## rhombohedral SrIrAl2 [R3m, #160]
r²SCAN results
DOS at EF with SOC: 0.39 per eV per atom

## tetragonal CsIr2As2 [I4/mmm, #139]
r²SCAN results
DOS at EF with SOC: 0.25 per eV per atom